crystal & system & functional & remark & result \\
\hline
amorphous InGaZnO4 with a low mass density of 5.24 g cm⁻³ & Ga atom (bonded to 4 O; 3.13 Å from the defect) at an O vacancy (charge 0; the missing O was bonded to 2 In and 1 Ga; nearest metals In at 2.4 Å, In at 2.5 Å, Ga at 3.1 Å, Ga at 3.4 Å and In at 3.5 Å) & r²SCAN & not checked against measurements; a learned potential made the glass; with the core hole its sign may differ & initial-state Ga 1s binding-energy shift (relative to its element's mean in the defect-free film) 0.04 eV; initial-state Ga 1s binding-energy shift (relative to the same atom without the defect) 0.12 eV \\
reaction Ti(CH3)2Cp2* → Ti(CH2)(CH3)Cp2* + H* on Al-terminated Al3Ti(110) & - & rev-vdW-DF2 & it probably has a faster way to split & C-H distance in the transition state (breaking bond) 1.49 Å; magnitude of the transition state's imaginary frequency (rigid slab) 1231 cm-1; net Bader charge on the adsorbate in the transition state -0.94 e; zero-point correction to the forward barrier -0.17 eV \\
alpha-alumina & Mg hopping between interstitial positions, path: the lowest for long-range travel, charge +2 & HSE06 & not checked against measurements & lowest principal value of the saddle's elastic dipole less the ground state's orientation average (positive if it expands the crystal) 5.9 eV; middle principal value of the saddle's elastic dipole less the ground state's orientation average (positive if it expands the crystal) 10.4 eV; highest principal value of the saddle's elastic dipole less the ground state's orientation average (positive if it expands the crystal) 31.8 eV \\
SiI3OC(CH3)(CHC(CH3)(O)) adsorbed on Ru/Si-terminated CsCl-type RuSi(110) & - & r2SCAN+rVV10//rev-vdW-DF2 & the same calculation in rev-vdW-DF2 missed its lab check; a lower, chelated state may have been missed & adsorption energy (negative if bound) -1.76 eV; formation energy (against CH4(g), H2O(g), SiH4(g), HI(g) and H2(g)) 1.73 eV \\
the gas-phase dissociative electron attachment e⁻ + CBr2I2 → CBrI2⁻ + Br & - & ωB97M-V//ωB97X-D3(BJ) & not checked against measurements & thermochemical threshold energy at 0 K -0.18 eV \\
V_Si near the interface of a pseudomorphic Si0.5Ge0.5 epilayer on Si(001) & 4.9 Å into Si0.5Ge0.5 from interface 1, local environment 2 Ge + 2 Si & HISS & one site in one model; the same calculation in HSE06 missed its lab check & effective correlation energy U (charge -1) 0.33 eV \\
a-In–Ga–Zn–O with cation ratio In:Ga:Zn = 2:1:2 & In atom (bonded to 5 O; 3.00 Å from the defect) at interstitial H (charge -1; as H on metal; nearest metals In at 1.8 Å, Zn at 1.8 Å, In at 3.0 Å, Zn at 3.1 Å and Zn at 3.2 Å) & r²SCAN & not checked against measurements; a learned potential made the glass; usually not the lowest form at this charge; without the cell's charged background, about 0.2 eV higher per unit of positive charge; with the core hole its sign may differ & initial-state In 1s binding-energy shift (relative to its element's mean in the defect-free film) 0.32 eV; initial-state In 1s binding-energy shift (relative to the same atom without the defect) 0.12 eV \\
gas-phase dissociation LaCl3(OMe2)⁺ → LaCl2(OMe2)⁺ + Cl & - & ωB97M-V//ωB97X-D3(BJ) & not checked against measurements & dissociation energy at 0 K 1.03 eV \\
OH-terminated amorphous SiO2 (4.1 OH nm⁻²) & reaction O-H* + Ru(tmm)(CO)3 → O-Ru(CO)3(tmm·H)* (Ru(tmm)(CO)3 = tricarbonyl(trimethylenemethane)ruthenium) at a full inhibitor layer of butyl(dimethylamino)dimethylsilane (bound by SiMe2(nBu)(NMe2) + H* → SiC6H15* + C2H7N; 2.1 per nm²), less one molecule per cell,, in-plane cell area 1.45 nm² & ωB97M-V//r2SCAN+rVV10 & not checked against measurements; one patch of a glass that a learned potential made; the slab has a lower form & reaction energy (from the separated reactants to the adsorbed products) -0.77 eV \\
silicon & Al at a substitutional site paired with Au at a substitutional site, charge -1, spin 1/2, about Cs symmetry, nucleus: Al with 3 Si at 2.43 to 2.44 Å and 1 Au at 2.53 Å, part of the defect, 3.77 Å from the atom with the most spin & HSE06 & the isotropic part lacks core polarization & isotropic ²⁷Al hyperfine coupling a -11.3 MHz; axial ²⁷Al hyperfine coupling b (A∥ = a + 2b) -0.71 MHz \\
a-In–Ga–Zn–O with cation ratio In:Ga:Zn = 5:1:6 & In atom (bonded to 5 O at 2.09 to 2.54 Å), defect-free quenched configuration #1 & r²SCAN & such values missed their lab check, which had only other elements; a learned potential made the glass & quadrupole coupling C_Q of ¹¹⁵In 280 MHz; field-gradient asymmetry η 0.73 \\
reaction Ti(CH3NCH2)(N(CH3)2)Cl2* → Ti(N(CH3)2)Cl2* + CH3NCH2* on Al-terminated γ-TiAl(110) & - & RPBE//rev-vdW-DF2 & - & activation barrier from the adsorbed reactant 0.53 eV \\